DFT results

formula	symmetry	system	functional	remark	result
NaLiCdO2	P3m1	-1.5% biaxial strain in the (11-20) plane	PBEsol	-	min. optical phonon freq. at Γ (imag. as negative) 119.7 cm^-1
Ga3Al2As4Sb	Cm	-	PET-MAD-S 1.6 (machine-learned potential)	-	min. optical phonon freq. at Γ (imag. as negative) 62.15 cm^-1
K2InBr5	C2	-	HSE06	-	min. optical phonon freq. at Γ (imag. as negative) 28.43 cm^-1
LaRu2SiAs	#107	(001) biaxial strain, ε = +1%	HSE06	-	min. optical phonon freq. at Γ (imag. as negative) 117.8 cm^-1
PoO2	Fm-3m	+3% biaxial strain in the (001) plane	PET-MAD-S 1.6+D3(BJ) (machine-learned potential)	-	min. optical phonon freq. at Γ (imag. as negative) -122.7 cm^-1
Al3PAs2	#44	(001) biaxial strain, ε = +1.5%	PBEsol	-	min. optical phonon freq. at Γ (imag. as negative) 94.46 cm^-1; directionally averaged lattice thermal conductivity κL at 300 K 42.93 W/(m·K); direction-averaged lattice contribution to the thermal conductivity at 300 K with every element isotopically pure 42.93 W/(m·K)
LuH2I	#166	-	optPBE-vdW	-	min. optical phonon freq. at Γ (imag. as negative) 35.61 cm^-1
Ba2LaRuO6	#2	-	PBEsol	not the ground state	min. optical phonon freq. at Γ (imag. as negative) 52.95 cm^-1
Si2CSn	#42	(010) biaxial strain, ε = -3%	BEEF-vdW	-	min. optical phonon freq. at Γ (imag. as negative) 143.1 cm^-1
MgV2Cl6	#12	-	r2SCAN+D3(BJ)	not the ground state	min. optical phonon freq. at Γ (imag. as negative) 81.88 cm^-1
ordered Ba0.5Sr0.5F	#166	(0001) biaxial strain, ε = +1.5%	BLYP	-	min. optical phonon freq. at Γ (imag. as negative) 64.16 cm^-1
Ti2Ru	#164	-	r2SCAN	-	min. optical phonon freq. at Γ (imag. as negative) 168.1 cm^-1